When δ-NbNi<sub>3</sub>(001) (d<sub>slab</sub> = 4.5 Å) is calculated with GGA-PBEsol, the surface energy is 2.79 J/m². We ran GGA-PBEsol on NiAl<sub>12</sub>(001) in Im-3, no. 204 (d<sub>slab</sub> = 11.2 Å) and found that its surface energy is 1.07 J/m². When SrIn<sub>2</sub>N<sub>2</sub>(11-20) in P6<sub>3</sub>/mmc, no. 194 (d<sub>slab</sub> = 7.0 Å) is calculated with PET-MAD-S 1.6+D3(BJ) (machine-learned potential), the surface energy is 1.20 J/m². We ran GGA-PBEsol on Pd<sub>3</sub>AgTe(010) in P2<sub>1</sub>/m, no. 11 (d<sub>slab</sub> = 9.4 Å) and found that its surface energy is 0.93 J/m². We ran r²SCAN on MnAlSi(110) in I4mm, no. 107 (d<sub>slab</sub> = 10.6 Å) (remark: doubtful) and found that its surface energy is 1.65 J/m². When Sr<sub>2</sub>MgIn<sub>2</sub>(100) in P4/mbm, no. 127 (d<sub>slab</sub> = 15.8 Å) is calculated with HISS (remark: doubtful: it includes the strain energy of another functional's geometry), the surface energy is 0.62 J/m². When the (111) surface of ZrCd3 in Pm-3m (10.0 Å film) is calculated with TM (remark: doubtful: it includes the strain energy of another functional's geometry), the surface energy is 1.37 J/m². When Na<sub>2</sub>TiNi<sub>2</sub>S<sub>4</sub>(010) in C2/m, no. 12 (d<sub>slab</sub> = 5.2 Å) is calculated with SevenNet-0 (machine-learned potential), the surface energy is 0.55 J/m². We ran HSE on MgCd<sub>2</sub>HgTe<sub>4</sub>(11-20) in P3m1, no. 156 (d<sub>slab</sub> = 4.6 Å) and found that its surface energy is 0.18 J/m². We ran PBEsol+D3 on HgSbP(11-20) in P3m1, no. 156 (d<sub>slab</sub> = 9.6 Å) (remark: doubtful: it includes the strain energy of another functional's geometry) and found that its surface energy is 0.83 J/m². We ran HISS on Sc<sub>5</sub>CN<sub>4</sub>(110) in I4/m, no. 87 (d<sub>slab</sub> = 10.1 Å) (remark: doubtful: it includes the strain energy of another functional's geometry) and found that its surface energy is 2.08 J/m². We ran GGA-PBEsol on Ni<sub>3</sub>Cu<sub>2</sub>Ga(100) in Cmmm, no. 65 (d<sub>slab</sub> = 5.5 Å) and found that its surface energy is 2.13 J/m². When InBiO<sub>2</sub>(10-10) in P6<sub>3</sub>/mmc, no. 194 (d<sub>slab</sub> = 8.7 Å) is calculated with r²SCAN, the surface energy is 0.72 J/m². When MgHg<sub>3</sub>SeTe<sub>3</sub>(11-20) in R3m, no. 160 (d<sub>slab</sub> = 11.3 Å) is calculated with MS-PBEl (remark: doubtful: it includes the strain energy of another functional's geometry), the surface energy is 0.12 J/m². When Y<sub>3</sub>CBi(100) in P4/mbm, no. 127 (d<sub>slab</sub> = 10.3 Å) is calculated with GGA-PBEsol, the surface energy is 1.15 J/m². When Pd<sub>5</sub>Sn(10-10) in R32, no. 155 (d<sub>slab</sub> = 5.5 Å) is calculated with r²SCAN, the surface energy is 1.60 J/m².